Calculated properties

ScCo4Au in F-43m, neutral Au-on-Co antisite, 24-atom cell by DFT-PBEsol => density of states within about 0.4 eV of the Fermi level 1.198 states/eV per atom, spin polarisation near the Fermi level -68.56 %, net spin moment of the cell 19.98 μB, largest spin moment on one atom 1.454 μB
Zn5S2Te3 in I-4m2, no. 119 by PET-OMat-S (machine-learned potential) => bulk modulus 51 GPa
Pd5Se4 in P21/c, no. 14, P_Se (site 1 of 2), 1 of 16 replaced by GAM (remark: doubtful: it includes the strain energy of another functional's geometry) => substitution energy 0.30 eV
Sn2SiGeO6 in C2/m, no. 12 by rev-vdW-DF2 => volume 12.0 Å³ per atom
Zr2Ge in I4/mmm, (100) surface, 5.8 Å film by DFT-HSE06 => work function 3.42 eV
(11-20)-oriented PtMg2Sr surface in R3m, no. 160, film thickness 13.8 Å by r2SCAN+SOC (remark: doubtful: it includes the strain energy of another functional's geometry) => surface energy 0.77 J/m²
CaAg3Ga3 in P21/m, (010) surface, 8.7 Å film by DFT-HSE06 => calculated band gap 0.00 eV
(1 1 0)-oriented Cr2ScTe4 surface in C2/m, no. 12, film thickness 11.3 Å by TM => density of states within about 0.2 eV of the Fermi level 0.425 states/eV per atom, spin polarisation near the Fermi level 98.82 %, largest spin moment on one atom 3.604 μB
NbTi2Si2 in P4/mbm, no. 127 by PET-MAD-S 1.6 (machine-learned potential) => shear modulus (Hill average) 101.9 GPa, Young's modulus (Hill average) 247.6 GPa, elastic constant C11 319.0 GPa, elastic constant C12 82.61 GPa, elastic constant C13 79.12 GPa, elastic constant C33 208.2 GPa
BiV5Zr6C2 in Cm, no. 8, dopants close together by DFT-HSE06 (remark: doubtful: the cells may differ in a second way, such as a distortion that only some of them made, so their differences needn't come from the stated change) => density of states within about 0.4 eV of the Fermi level 0.662 states/eV per atom
Ca2Pt7GaSi3 in I-4m2, Bi substituting for Si (5-fold site), 1 in 6 by DFT-PBEsol => substitution energy 2.76 eV
In3GaSeS3 in Pm, neutral S vacancy (next to 3 In), 32-atom cell, from the pure elements by DFT (LDA) (remark: doubtful: it includes the strain energy of another functional's geometry) => formation energy 2.46 eV